Computed values

Y$_3$NiAl$_3$Ge$_2$ (P31m, trigonal), neutral Ge$_\text{Al}$ center, 27-atom cell by r2SCAN => average outward displacement of the defect's nearest neighbors 0.100 Å, maximum change in position of a host atom 0.146 Å